Computed values

TaMoN(010) slab (space group No. 8), 4.4 Å film; r2SCAN+D3(BJ); work function φ: 3.66 eV
LaZnAs2 (space group P4/nmm), (100) surface, 4.1 Å film; r2SCAN; work function φ: 4.41 eV
Ag3In(100) slab (space group No. 59), 4.7 Å film; PBEsol; work function φ: 4.29 eV
NiAuIn2, (11-20)-oriented slab, about 8 Å thick, with Ag for the outermost In; HSE06; work function φ: 4.39 eV
Ca2AuGe2(010) slab (space group No. 12), 8.9 Å film; r2SCAN+SOC; work function φ: 3.38 eV
Ti4GaC2S (space group P-6m2), (11-20) surface, 7.8 Å film; PBEsol; work function φ: 3.39 eV
RhPdBi4(101) slab (space group No. 123), 11.6 Å film; PBEsol; work function φ: 4.20 eV
Ag4CuIn(110) slab (space group No. 123), 4.2 Å film; LDA; work function φ: 4.70 eV
Pt3Cu2(10-11) slab (space group No. 166), 9.4 Å film; PBEsol; work function φ: 5.33 eV
NiAg2Cu4(11-20) slab (space group No. 160), 6.6 Å film; WC; work function φ: 4.25 eV
BaPtPdIn2(100) slab (space group No. 129), 4.7 Å film; PBEsol; work function φ: 2.85 eV
SrCo2GeN (space group Cmcm), (100) surface, 7.8 Å film; HSE06; work function φ: 3.66 eV
CaCuO2(110) slab (space group No. 65), 18.9 Å film; AM05; work function φ: 5.44 eV
Mg5HfAu6 (space group C2/m), (100) surface, 20.9 Å film; HISS; work function φ: 4.16 eV
YAgAl4Ge2 (space group R-3m), (11-20) surface, 8.4 Å film; HISS; work function φ: 4.25 eV
HfRuCoAl (space group F-43m), (110) surface, 8.6 Å film; r2SCAN; work function φ: 4.33 eV